With HSE06 ΔSCF on HSE06+D3(BJ) geometries, we obtain for an S atom (bonded to 3 Mo at 2.39 Å; 1.5 Å into the monolayer MoS2 from the interface) in a stack of a-SiO₂/ML-MoS₂ (remark: atoms' shifts narrowly missed their lab check; one small model of the interface) a core-level S 2p binding-energy shift (relative to the mean line inside the monolayer MoS2) of 0.01 eV.
Calculations on a missing O atom complexed with a S substitutional on O (v_O–S_O) in ZnO (charge +2, atom: S with 4 Zn at 2.21 to 2.28 Å, part of the defect) with HSE06 ΔSCF on r2SCAN geometries (remark: such values missed their lab check, which had only other elements) yield a S 2p core-level binding energy shift relative to substitutional S on the O site in charge state 0 of 1.08 eV.
Calculations on a missing W atom (v_W) in 2H-WS₂ (2H polytype, at the measured lattice, charge 0, atom: S with 2 W at 2.34 to 2.39 Å, 2.4 Å from the defect) with r2SCAN ΔSCF (remark: such values missed their lab check, which had only other elements; less sure, as charge may have moved towards the hole) yield a S 2p core-level binding energy shift from the defect-free crystal of -1.14 eV and a screening contribution to the S 2p binding-energy shift with respect to the pristine crystal of -0.39 eV.
With r2SCAN ΔSCF, we obtain for S on O's site next to Sn on Si's site in alpha-quartz SiO2 (space group P3221) (charge 0, atom: S with 1 Si at 2.08 Å and 1 Sn at 2.31 Å, part of the defect) (remark: such values missed their lab check, which had only other elements) a S 2p core-level binding energy shift relative to substitutional S on the O site in charge state 0 of 0.25 eV, a S 2p initial-state CLS vs. S_O (q = 0) of 0.56 eV and a core-hole screening contribution to the S 2p binding-energy shift with respect to substitutional S_O with charge 0 of -0.31 eV.
With HSE06 ΔSCF on r2SCAN geometries, we obtain for S on Si's site next to interstitial Cl in diamond cubic Si (space group Fd-3m) (charge +1, atom: S with 6 Si at 2.30 to 2.96 Å and 1 Cl at 2.63 Å, part of the defect) (remark: such values missed their lab check, which had only other elements; one k-point can split like atoms by about 0.3 eV; less sure, as charge may have moved towards the hole) a S 2p core-level binding energy shift relative to substitutional S on the Si site in charge state 0 of 0.12 eV.
Calculations on a missing S atom complexed with a N substitutional on S (v_S–N_S) in 2H-MoS₂ (space group P6₃/mmc) (2H polytype, at the measured lattice, charge +1, atom: S with 3 Mo at 2.37 to 2.42 Å, 3.3 Å from the defect) with r2SCAN ΔSCF (remark: such values missed their lab check, which had only other elements; less sure, as charge may have moved towards the hole) yield a S 2p core-level binding energy shift from the defect-free crystal of 0.47 eV and a screening contribution to the S 2p binding-energy shift with respect to the pristine crystal of -0.04 eV.
With HSE06 ΔSCF on r2SCAN geometries, we obtain for a S substitutional on O (S_O) in monoclinic ordered Hf₀.₅Zr₀.₅O₂ (space group Pc) (polar orthorhombic phase, Hf and Zr in alternate (001) planes, charge +2, on the O site with 2 Hf at 2.04 to 2.13 Å and 1 Zr at 2.17 Å, atom: S with 1 O at 1.70 Å, 2 Hf at 2.40 to 2.45 Å and 2 Zr at 2.55 to 3.07 Å, part of the defect) (remark: such values missed their lab check, which had only other elements) a S 2p core-level binding energy shift relative to substitutional S on the O site in charge state 0 of 3.26 eV.
Calculations on a S substitutional on N complexed with an O substitutional on N (S_N–O_N) in AlN (charge 0, atom: S with 4 Al at 2.19 to 2.37 Å and 1 O at 2.71 Å, part of the defect) with PBEsol ΔSCF on r2SCAN geometries (remark: such values missed their lab check, which had only other elements) yield a S 2p core-level binding energy shift relative to substitutional S on the N site in charge state +1 of -0.78 eV.
Calculations on a missing O atom complexed with a S substitutional on O (v_O–S_O) in monoclinic HfO₂ (charge +2, on the O site with 3 Hf at 2.04 to 2.14 Å, atom: S with 4 Hf at 2.43 to 2.71 Å and 6 O at 2.64 to 3.13 Å, part of the defect) with r2SCAN ΔSCF (remark: such values missed their lab check, which had only other elements) yield a S 2p core-level binding energy shift relative to substitutional S on the O site in charge state 0 of 1.00 eV, a S 2p initial-state CLS vs. S_O (q = 0) of 1.04 eV and a core-hole screening contribution to the S 2p binding-energy shift with respect to substitutional S_O with charge 0 of -0.04 eV.
Calculations on S on N's site next to a vacancy of Ga in wurtzite GaN (space group P63mc) (charge -2, atom: S with 3 Ga at 2.24 to 2.25 Å, part of the defect) with r2SCAN ΔSCF (remark: such values missed their lab check, which had only other elements) yield a S 2p core-level binding energy shift relative to substitutional S on the N site in charge state +1 of -1.89 eV, a S 2p initial-state CLS vs. S_N (q = +1) of -1.84 eV and a core-hole screening contribution to the S 2p binding-energy shift with respect to substitutional S_N with charge +1 of -0.05 eV.
With HSE06 ΔSCF on r2SCAN geometries, we obtain for a H interstitial defect complexed with a substitutional S impurity (Hᵢ–S_Ge) in Ge (at the measured lattice, charge +1, atom: S with 3 Ge at 2.39 Å, part of the defect) (remark: such values missed their lab check, which had only other elements; one k-point can split like atoms by about 0.3 eV) a S 2p core-level binding energy shift relative to substitutional S on the Ge site in charge state 0 of 0.23 eV.